DFT results

Formula & Symmetry & System & Theory & Remark & Result \\
\hline
(110)-oriented cubic Cr1 Ga1 Ru1 V1 surface & F$\bar{4}$3m & 8.4 Å thick film & SCAN+rVV10 & doubtful & net magnetic moment 0.59 μB/atom \\
Zr2TiIr2In3 & Amm2 & - & r2SCAN & - & formation energy -0.67 eV/atom \\
(100)-oriented orthorhombic La2 Ni2 Zn1 surface & Immm & 8.6 Å thick film & MS1 & - & work function 2.79 eV \\
(100)-oriented wurtzite-derived BeSiN$_{2}$ surface & - & 12.4 Å thick film & WC & doubtful: it includes the strain energy of another functional's geometry & surface energy 2.79 J/m2 \\